r2SCAN meta-GGA gives a (10-11) slab of NiAs-type MnSb in P6_3/mmc a surface energy of 0.8 J/m2. r2SCAN meta-GGA gives NiGeO3 in R-3 a density of 6.19 g/cm³, an energy above competing phases of 25 meV/atom and a cohesive energy of 4.95 eV/atom. r2SCAN meta-GGA predicts that a (210) slab of Heusler Co2MnSb in Fm-3m has a surface energy of 1.8 J/m2. r2SCAN+rVV10 gives monoclinic NbW4 in C2/m a density of 17.07 g/cm³, an energy above competing phases of 8 meV/atom, a cohesive energy of 8.12 eV/atom and a states at Fermi level of 0.36 per eV per atom. vdW-DF-cx gives orthorhombic Tl2Ag2GeTe4 in Fmm2 a formation energy of -0.1 eV/atom. the RPA on the volume (on r2SCAN's orbitals) predicts that AgPd2Se3 in P-3m1 has a volume by the RPA of 20.17 Å³ per atom. r2SCAN meta-GGA predicts that a (112) slab of tetragonal Ta2Be in I4/mcm has a work function of 4.0 eV. r2SCAN meta-GGA predicts that monazite-type CaSeO4 has a bulk modulus of 70 GPa.